| Compound | Case | Method | Remark | Result |
|---|---|---|---|---|
| Si substituting for Ni at the Σ3 (112)[1-10] symmetric tilt grain boundary in CsCl-type NiAl | 1.24 solute atoms per nm² | r²SCAN + Landauer transport | this method missed its lab check on pure metals' clean boundaries; may not be converged | specific resistance added to the clean boundary's 0.074 fΩ m²; specific resistance 0.365 fΩ m²; mean electron reflection probability 27.6 %; Landauer conductance per area 0.7576 ×10¹⁵ S/m² |
| Cu substituting for Ru at the Σ3 (112)[1-10] symmetric tilt grain boundary in CsCl-type RuAl | 4.59 solute atoms per nm² | r²SCAN + Landauer transport | this method missed its lab check on pure metals' clean boundaries; the solute changed the boundary's structure; may not be converged | specific resistance added to the clean boundary's 0.739 fΩ m²; specific resistance 1.39 fΩ m²; mean electron reflection probability 65.6 %; Landauer conductance per area 0.4705 ×10¹⁵ S/m² |
| H solutes at the asymmetric Σ75 52.2° (3 -4 0)/(2 -11 10) interface in fcc Cu | lowest-energy structure located, 4.17 solutes per nm² | r²SCAN + Landauer transport | this method missed its lab check on pure metals' clean boundaries; the solute changed the boundary's structure; may depend on the cell's size; may not be converged | specific resistance added to the clean boundary's 0.068 fΩ m²; specific resistance 0.263 fΩ m²; mean electron reflection probability 23.5 %; Landauer conductance per area 0.8931 ×10¹⁵ S/m² |
| S atom in an interstitial site of the asymmetric 70° (10 -6 -4 1)/(8 -6 -2 -9) GB in hcp Ru | ML-potential energy ranking 2 of 76 (1 = lowest energy), solute loading 0.99 atoms per nm² | PBEsol + Landauer transport | the same calculation in r2SCAN missed its lab check on pure metals' clean boundaries; the solute changed the boundary's structure | specific resistance added to the clean boundary's 0.032 fΩ m²; specific resistance 0.795 fΩ m²; mean electron reflection probability (incident from the (10 -6 -4 1) grain) 52.7 %; mean electron reflection probability (incident from the (8 -6 -2 -9) grain) 58.4 %; Landauer conductance per area 0.6985 ×10¹⁵ S/m² |